Q: What does transition-state theory on r2SCAN+rVV10 (no better than guessing on published processes) give for the initial uptake of dicarbonyl(cyclopentadienyl)(ethyl)ruthenium with no inhibitor on disordered RuO2 layer on an Ru(0001) substrate, with 3.8 OH per nm² as a model of ruthenium's native oxide, versus an amorphous SiO2 surface with 4.1 OH per nm² (gas-phase precursor at a pressure of 10 Pa) (remark: this method missed its lab check on sticking probabilities; first steps on ideal surfaces, not a film's selectivity; one patch of a glass that a learned potential made; the limits are for a further step that takes 1 s or no time; the slab has a lower form; this approach missed its lab check on selectivity; uptake on SiO2 is rough)?
A: The lower limit of log10 of the uptake rate on oxidized Ru over that on SiO2 at 250 °C is 2.7, the lower limit of log10 of the uptake rate on oxidized Ru over that on SiO2 at 350 °C is 0.1, the upper limit of log10 of the uptake rate on oxidised Ru over that on SiO2 at 250 °C is 4.7 and the upper limit of log10 of the uptake rate on oxidised Ru over that on SiO2 at 350 °C is 4.0.